Simulation summary

Compound; Symmetry; Functional; Result
KSnVO5; C2/c; r2SCAN; electron band mass 1.10 m0
KLi₂ScCl₆; R3; r2SCAN; valence-band separation Ev1 − Ev2 0.00 eV
Y₅In₂Ge₂; Cmce; r2SCAN; "⟨V_Bader⟩(Y) 18.0 Å^3; ⟨V_Bader⟩(In) 42.1 Å^3; ⟨V_Bader⟩(Ge) 33.0 Å^3"
Pt₃Cd₂Ga; R3̄m; r2SCAN; "Vzz(Cd) -5.38 ×10²¹ V/m²; asymmetry parameter η of the Cd EFG tensor 0.00; Vzz(Ga) -12.5 ×10²¹ V/m²; asymmetry parameter η of the Ga EFG tensor 0.00; unsigned quadrupole coupling constant (QCC) of Ga 51.8 MHz; highest NQR transition frequency for Ga 25.9 MHz"
Sc₂PaIO₈; Cmmm; r²SCAN shifted to the HSE06 gap; "static refractive index n(0) 2.27; clamped-ion dielectric permittivity ε(∞) 5.15; refractive index at 589 nm 2.36; zero-frequency electronic birefringence Δn(0) 0.224; birefringence at 589 nm 0.241; Abbe number (νd) 18"
CaAlSiH; P3m1; r2SCAN; "unsigned quadrupole coupling constant (QCC) of H 0.031 MHz; highest NQR transition frequency for H 0.023 MHz"
AuBi₂; Fm3̄m; r²SCAN+rVV10; "plasma frequency ωp 6.77 eV; √⟨v_F²⟩ 13.6 ×10⁵ m/s; product of resistivity and mean free path 15.3 ×10⁻¹⁶ Ω m²"
Sc₇Ga₂Te₂; Imm2; r2SCAN; volume per atom 22.8 Å^3/atom
Na₂PdH₆; Fm3̄m; r2SCAN; r2SCAN Eg w/o SOC 3.24 eV
RaCaFe₄O₈; P3̄1m; r²SCAN+U; "electron effective mass mn* (density of states) 31 m0; effective density of states at the conduction band edge at 300 K 4.4e+21 cm^-3; CB1–CB2 separation within the CBM spin channel 0.00 eV; effective hole mass 4.3 m0; DOS effective mass m*_DOS (holes) 7.6 m0; effective density of states at the valence band edge at 300 K 5.3e+20 cm^-3"
TaW₃; R3̄m; r2SCAN; "average net Bader charge per Ta atom 0.68 e; average net Bader charge per W atom -0.23 e"
FeOs₂Be₃; P6₃/mmc; r2SCAN; "NN Be–Be separation 2.15 Å; closest Fe–Be contact distance 2.22 Å; closest Os–Be contact distance 2.53 Å"